Calculated properties

r2SCAN predicts that the radium indium protactinium oxide Ra2InPaO6 (P4/mmm, tetragonal) has an enthalpy of formation of -3.07 eV/atom. HSE06 gives the barium gold tin selenide BaAu2SnSe4 (C2221, orthorhombic) a calculated E_gap of 1.54 eV. r2SCAN+rVV10 gives Zr2S (Pnma) a magnetic moment of 0.00 Bohr magnetons per atom. HSE06, as a correction to r2SCAN+rVV10 predicts that the (001) surface of RaCu2TiS4 (P2221) has an ionization energy I from DFT-HSE06 of 3.00 eV and an electron affinity χ of the lowest-energy surface calculated with HSE06 of 0.69 eV.